Simulation summary

Li2CdSiTe3Se in Cm / PET-OMAD-S (machine-learned potential) / shear modulus (Hill average) 11.76 GPa / Young's modulus (Hill average) 31.28 GPa / highest zone-centre vibration of the computed cell 398.9 cm⁻¹ / energy of mixing from Li2CdSiSe4 and Li2CdSiTe4 in the I-42m structure 2.895 meV/atom / Poisson's ratio (Hill average) 0.330 / longitudinal speed of sound in a polycrystal 3.179 km/s